free-standing (010) slab of polar orthorhombic (Pca21) ZrO2 with 6 cation layers, polar axis c, 2×1 cell, bare, doped with 1 Ti for Zr per 54 Å² cell, dopants in the outermost cation layer by one-shot HSE06 on r2SCAN+rVV10 orbitals and geometries (remark: the same calculation in r2SCAN+rVV10 missed its lab check) -> segregation energy, E(Ti at this site) − E(Ti at film center) -0.623 eV per Ti